Q: What does PET-OMAD-S (machine-learned potential) give for the (010) Cd2Hg2ZnS5 surface (Cm) (8.1 Å slab)?
A: The specific surface energy is 0.33 J/m².

Q: What does HSE06 hybrid DFT give for a (110)-oriented surface of calcium silicon nitride (CaSiN2) (I-42d) (9.2 Å slab)?
A: The specific surface energy is 1.56 J/m².